Simulation summary

Compound; System; Method; Remark; Mean length of the stretching bonds [Å]; Cartesian force constant between the bond's two atoms (along the bond) [eV/Å²]; Share of the named motion in the band [%]
α-cristobalite SiO2(101) with 4.9 single silanols per nm²; "band of the Hf-O stretch of O bonded to C and Hf (mixed with the skeletal bend at O bonded to C and Hf; one mode per cell) at the reacting site after the step O-HfCl3* + glycol → O-HfCl2(OCH2CH2OH)* + HCl (earlier: HfCl4 binds at O-H and loses Cl as HCl), 1.6 nm² cell"; r2SCAN+rVV10; the product may have lower forms; 1.985; 15.0; 57